Calculated properties

| Compound | Space group | System | Method | Ionization potential (IP) [eV] |
|---|---|---|---|---|
| GdTaO3 | P21 | (10-2) surface | r2SCAN meta-GGA | 3.07 |
| orthorhombic MgGaAlO4 (magnesium gallium aluminum oxide) | #74 | (120)-oriented surface | r2SCAN meta-GGA | 5.82 |